amorphous phase of Y2O3, reaction Y-O + HF → Y-F + H-O of one molecule with one Y-O bond, minimum from a search over such bonds by r2SCAN on r2SCAN+rVV10 geometries (remark: the same calculation in r2SCAN+rVV10 missed its lab check on reaction energies; a learned potential made the glass; the search is unsure in glasses with a metal; the attacked bond doesn't fully break) => energy of reaction from the separated gas molecule and glass, negative when energetically favored -2.34 eV
reaction Al(N(CH3)2)(MeCp)* → Al(MeCp)* + N(CH3)2* on Al/Sc-terminated Al3Sc(111) by RPBE//rev-vdW-DF2 (remark: this method puts whole depositions too far uphill) => ΔE_rxn (species adsorbed separately) -0.11 eV
SiBr2Cl2(a) → SiBr2Cl(a) + Cl(a) on the Si-terminated (112) face of the tetragonal polymorph of MoSi2 by RPBE//rev-vdW-DF2 (remark: not checked against measurements) => ΔE_rxn (species adsorbed separately) -1.40 eV
surface step SiH3SiH2SiH2(ads) → SiH3SiH2(ads) + SiH2(ads) on CsCl-structured RuSi(110) with mixed Ru/Si termination by RPBE//rev-vdW-DF2 (remark: not checked against measurements; an adsorbate has partly split; a bond is so stretched that an adsorbate may be little more than its pieces) => ΔE_rxn (species adsorbed separately) 0.10 eV
elementary step C2H5* → CH3CH* + H* on the N-terminated (10-11) surface of ε-phase TaN by RPBE//rev-vdW-DF2 (remark: not checked against measurements) => ΔE_rxn (species adsorbed separately) -0.51 eV
reaction RuO(chd)* → Ru(chd)* + O* on Ru(10-11), chd: 1,3-cyclohexadiene by r2SCAN+rVV10//rev-vdW-DF2 (remark: this method puts whole depositions too far uphill) => ΔE_rxn (species adsorbed separately) -0.29 eV
decomposition of HCO* into CH* and O* over Ni/Si-terminated NiSi(010) (lattice constants ordered b < a < c) by r2SCAN+rVV10//rev-vdW-DF2 (remark: not checked against measurements) => ΔE_rxn (species adsorbed separately) -1.17 eV
silicon-rich amorphous SiN:H network in which H makes up 13% of the atoms (Si52N56H16 cell), reaction Si-H + HF → Si-F + H2 of one molecule with one Si-H bond, minimum from a search over such bonds by r2SCAN on r2SCAN+rVV10 geometries (remark: the same calculation in r2SCAN+rVV10 missed its lab check on reaction energies; the glass is a bond-switching model) => reaction energy (relative to the gas-phase molecule and pristine glass, by-product in the gas phase, negative if exothermic) -1.57 eV
Co(0001) at a terrace loading of 1.2 Br/nm², etch step *CoBr + *Br → CoBr2(g) (the Co is an adatom, and takes Br from the terrace), simulation cell with a 0.84 nm² cross-section parallel to the surface by RPBE//r2SCAN+rVV10 (remark: not checked against measurements; the open-shell product is less sure) => energy change of reaction through to fully separated products 2.00 eV, ΔE_des of the gaseous product 1.86 eV
CH2CH2OH(ads) → CH2CHOH(ads) + H(ads) on the Mo(110) surface by r2SCAN+rVV10//rev-vdW-DF2 (remark: not checked against measurements) => ΔE_rxn (species adsorbed separately) -0.53 eV
SiCl2I* dissociation to SiCl2* + I* on Si-terminated IrSi(011) (cell axes ordered b < a < c) by optB88-vdW//rev-vdW-DF2 (remark: not checked against measurements) => ΔE_rxn (species adsorbed separately) -0.61 eV
amorphous La2Si2O7, reaction Si-O + H2O → Si-OH + H-O of one molecule with one Si-O bond, at one 1.6 Å bond picked as typical, with the attacked Si bonded to 4 O, and the leaving O to 1 Si and 2 La at angles of 124° and 134° to the bond by r2SCAN+rVV10 (remark: this method missed its lab check on reaction energies; a learned potential made the glass; other bonds change too; the search is unsure in glasses with a metal) => energy of reaction from the separated gas molecule and glass, negative when energetically favored 0.23 eV
decomposition of adsorbed WO(CH3)F3 to adsorbed WOF3 and adsorbed CH3 on the W(110) surface by optB88-vdW//rev-vdW-DF2 (remark: this method puts whole depositions too far uphill) => ΔE_rxn (species adsorbed separately) -1.02 eV
Si0.5Ge0.5(100)-(2×1), with one H on each dimer atom, reaction Ge-H* + BuSH → Ge-SBu* + H2 (BuSH = butanethiol), 1.22 nm² cell by optB88-vdW//r2SCAN+rVV10 (remark: not checked against measurements; one random arrangement of the alloy) => ΔE_rxn (separated reactants → adsorbed products) -0.81 eV, ΔE_rxn (separated reactants → separated products) -0.76 eV, energy required to desorb the gaseous product 0.05 eV
hydrogenated amorphous silicon carbon nitride (SiCN:H) with 39 at.% H (model composition Si36N22C28H54), reaction Si-N + HF → Si-F + H-N of one molecule with one Si-N bond, N bound to 3 Si is displaced from Si with 1 H and 3 N ligands, at a single representative 1.73 Å bond forming Si–N–Si angles of 100° and 131° by r2SCAN+rVV10 (remark: this method missed its lab check on reaction energies; the glass is a bond-switching model; the attacked bond doesn't fully break) => energy of reaction from the separated gas molecule and glass, negative when energetically favored -0.29 eV
reaction Ir(Me-amd)(CO)2* → Ir(CO)2* + Me-amd* on Al/Ir-terminated IrAl(110), Me-amd: N,N'-dimethylacetamidinate by optB88-vdW//rev-vdW-DF2 (remark: this method puts whole depositions too far uphill) => ΔE_rxn (species adsorbed separately) -0.33 eV
clean Sb-terminated Si(001)-(2×1), reaction N (adatom) + Sb (top layer) → N (top layer) + Sb (adatom) (an adatom's exchange into the top layer), cell cross-section 2.36 nm² parallel to the surface by rev-vdW-DF2//r2SCAN+rVV10 (remark: not checked against measurements) => energy of reaction -2.20 eV
SiO* → O* + Si* on Al-terminated RuAl(100) by RPBE//rev-vdW-DF2 (remark: not checked against measurements) => ΔE_rxn (species adsorbed separately) -0.02 eV
clean TiN(100) surface, reaction InMe3 → InMe2* + Me* (InMe3 = trimethylindium), cell footprint 1.16 nm² by rev-vdW-DF2//r2SCAN+rVV10 (remark: not checked against measurements) => reaction energy from the separated reactants to the adsorbed products, with the surface annealed -0.82 eV
β-Si3N4(0001) with 6.0 NH2 and 6.0 NH per nm², etch step (*N)2(*NH)GeF + HCl(g) → (*N)2GeClF···*NH2 (HCl adding across the Ge-N back bond (to *NH); Ge in place of the reacting Si atom), 1.50 nm² cell by HSE06-D3(BJ)//r2SCAN+rVV10 (remark: not checked against measurements) => E_rxn (product minus isolated reactants) -0.09 eV
F-terminated Si(100)-(2×1) (one F per dimer atom), etch step (*Si)2CF2 + F2(g) → (*Si)CF3 + *SiF (F2 breaking the C-Si back bond; once the site has reacted with 1 F2; C in place of the reacting Si atom), computational cell spanning 1.18 nm² in the surface plane by RPBE//r2SCAN+rVV10 (remark: not checked against measurements) => E_rxn (product minus isolated reactants) -4.81 eV, energy of reaction from isolated reactants to product at the most favorable site sampled -5.41 eV
non-crystalline SiO2 with 4.1 surface OH per nm², reaction O-H* + O-Sn(NMe2)3* → (O)2Sn(NMe2)2* + HNMe2 (later ligand exchange; following O-H* + Sn(NMe2)4 → O-Sn(NMe2)3* + HNMe2; the grafted Sn is bonded to one O of the surface), cell cross-section 1.45 nm² parallel to the surface by ωB97M-V//r2SCAN+rVV10 (remark: not checked against measurements; one patch of a glass that a learned potential made) => net reaction energy to the desorbed, separated products 0.44 eV, energy of reaction to the adsorbed products (desorption not included) -0.47 eV, energy of desorption of the gaseous product 0.91 eV
breakdown of Rh(CH2CHCH2)(CO)2 already adsorbed on Al/Rh-terminated RhAl(110) into Rh(CO)2* and CH2CHCH2* by rev-vdW-DF2 (remark: this method puts whole depositions too far uphill) => ΔE_rxn (species adsorbed separately) -0.30 eV
CH2CN(ads) → CHCN(ads) + H(ads) on the Cu(111) surface by optB88-vdW//rev-vdW-DF2 (remark: not checked against measurements) => ΔE_rxn (species adsorbed separately) 0.70 eV